[r²SCAN+rVV10] Sr4Bi2O (I4/mmm), (103) surface, ending in half a plane of Sr over Bi: specific surface energy = 0.81 J/m^2
[r2SCAN] monoclinic AgAuP3(001) surface (C2/m), terminated by half a layer of Ag over P: specific surface energy = 0.80 J/m^2
[r2SCAN] tetragonal Ca7Ni4Sn13(110) surface (P4/m), terminated by half a layer of Ca3Sn over Sn: specific surface energy = 0.78 J/m^2
[r2SCAN] Ba2TaO5 (Pnma), (100) surface, ending in BaO2 over O, Ta and Ba: specific surface energy = 0.66 J/m^2
[r²SCAN+rVV10] tetragonal AgHg2GaSe4(001) surface (I-42m), terminated by half a layer of Hg over 2 Se: specific surface energy = 0.25 J/m^2
[r2SCAN] hexagonal copper hydride(21-30) surface (P63mc), terminated by CuH over CuH: specific surface energy = 0.52 J/m^2
[r2SCAN] Li2CeP2 (P-3m1), (0001) surface, ending in Li over P: specific surface energy = 0.38 J/m^2
[r2SCAN] tetragonal SrCu2Ge2(001) surface (I4/mmm), terminated by half a layer of Sr over Ge: specific surface energy = 1.20 J/m^2
[r2SCAN] orthorhombic Ag2PdO2(013) surface (Immm), terminated by O over Ag: specific surface energy = 0.80 J/m^2
[r2SCAN] chalcopyrite ZnGeP2 (I-42d), (001) surface, ending in half a plane of P over ZnGe: specific surface energy = 1.00 J/m^2
[r2SCAN] cubic TiRuRhGa(110) surface (F-43m), terminated by TiRuRhGa over TiRuRhGa: specific surface energy = 2.43 J/m^2
[r²SCAN+rVV10] orthorhombic europium(II) chloride(100) surface (Pnma), terminated by Cl over Cl and 2 Eu: specific surface energy = 0.52 J/m^2